Simulation summary

[r2SCAN meta-GGA] RhIr (space group C2/m): Rh 4d PDOS at E_F (states/eV/Rh atom) = 1.00, Ir 5d PDOS at E_F (states/eV/Ir atom) = 0.78
[r2SCAN+rVV10] Cu₂HgSnTe₂S₂ (space group C2): Cu 3d PDOS at E_F (states/eV/Cu atom) = 0.005, Hg 5d PDOS at E_F (states/eV/Hg atom) = 0.00, Sn 5s PDOS at E_F (states/eV/Sn atom) = 0.00, Sn 5p PDOS at E_F (states/eV/Sn atom) = 0.00, Te 5s PDOS at E_F (states/eV/Te atom) = 0.00, Te 5p PDOS at E_F (states/eV/Te atom) = 0.004
[r2SCAN meta-GGA] YSc₃Au₄ (space group R-3m): Y 4d PDOS at E_F (states/eV/Y atom) = 0.79, Sc 3d PDOS at E_F (states/eV/Sc atom) = 0.70, Au 5d PDOS at E_F (states/eV/Au atom) = 0.083
[r2SCAN+rVV10] Fr₂CuCrSe₄ (space group Fddd): Cu 3d PDOS at E_F (states/eV/Cu atom) = 0.37, Cr 3d PDOS at E_F (states/eV/Cr atom) = 1.38, Se 4p PDOS at E_F (states/eV/Se atom) = 0.62
[r2SCAN meta-GGA] ZrRhPtAu (space group Pmmm): Zr 4d PDOS at E_F (states/eV/Zr atom) = 0.17, Rh 4d PDOS at E_F (states/eV/Rh atom) = 0.045, Pt 5d PDOS at E_F (states/eV/Pt atom) = 0.026, Au 5d PDOS at E_F (states/eV/Au atom) = 0.018
[r2SCAN meta-GGA] NiRh₁₈Zn₁₀B₈ (space group P4/mbm): Ni 3d PDOS at E_F (states/eV/Ni atom) = 0.94, Rh 4d PDOS at E_F (states/eV/Rh atom) = 0.39, Zn 3d PDOS at E_F (states/eV/Zn atom) = 0.008, B 2p PDOS at E_F (states/eV/B atom) = 0.10
[r2SCAN meta-GGA] Rb3AgPd2F9 (space group P-3m1): Ag 4d PDOS at E_F (states/eV/Ag atom) = 0.92, Pd 4d PDOS at E_F (states/eV/Pd atom) = 0.50, F 2p PDOS at E_F (states/eV/F atom) = 0.13
[r2SCAN meta-GGA] Pd₃Zn₃Al₂ (space group P-62m): Pd 4d PDOS at E_F (states/eV/Pd atom) = 0.17, Zn 3d PDOS at E_F (states/eV/Zn atom) = 0.005, Al 3p PDOS at E_F (states/eV/Al atom) = 0.35